First-principles data

Task: estimate the HSEsol result for As27CuIIn27 (space group #146).
Answer: magnetic moment 0.00 Bohr magnetons per atom

Task: estimate the r²SCAN+U+rVV10 result for BiNi2O14Re2Ta (space group #143).
Answer: computed minimum vertical gap between the valence and conduction bands 1.96 eV and computed band gap in the presence of spin-orbit coupling 1.88 eV

Q: What does r²SCAN+rVV10 give for Bi2Ca9Te6 (space group #14)?
A: The density ρ is 4.55 g cm⁻³, the energy relative to the most stable decomposition products is 40 meV/atom and the E_coh is 3.99 eV per atom.

Q: What does r²SCAN+rVV10 give for In2Ga4Al2SbAs7 (space group Pm)?
A: The B_0 is 68 GPa.

Q: What does r²SCAN+D4 give for ScTe2 (space group P-3m1)?
A: The atomic volume is 30.5 A^3/atom.

Task: estimate the r2SCAN result for CCa8La8Pd48 (space group #123) (non-spin-polarized).
Answer: heat of formation -0.67 eV per atom

Task: estimate the r2SCAN result for AlHfW8 (space group #12).
Answer: shear elastic modulus 114 GPa and Young's modulus (Y) 298 GPa

Q: What does r²SCAN+rVV10 give for AgLu2NaO4 (space group #164)?
A: The electron effective mass is 0.79 m0.

Task: estimate the r2SCAN result for Nb9O16Rb4 (space group #12).
Answer: heat of formation -2.48 eV per atom

Q: What does r2SCAN give for a neutral Sc vacancy in Sc8Pt24B (space group Pm-3m)?
A: The net moment change per monovacancy (ΔM_vac) is 0.00 μ_B.

Q: What does r2SCAN give for Tl8Ge5O14 (space group R-3c)?
A: The B_0 is 31 GPa.

Task: estimate the r2SCAN result for the (20-23) face of Hf2HgN2Sc (space group #194).
Answer: specific surface energy 1.80 J/m^2

Q: What does r²SCAN+rVV10 give for a neutral Se vacancy defect in Al2Ge3Se2 (space group #166)?
A: The net moment change per monovacancy (ΔM_vac) is 0.00 μ_B.

Q: What does r2SCAN give for Bi2Ca2O7 (space group #74)?
A: The atomic volume is 14.1 A^3/atom.

Task: estimate the HSE06 result for LiGe3P3 (space group P4/m).
Answer: computed energy gap 1.76 eV

Task: estimate the r2SCAN result for the (131) surface of Pb2TiO2F4 (space group Aea2).
Answer: specific surface energy 0.53 J/m^2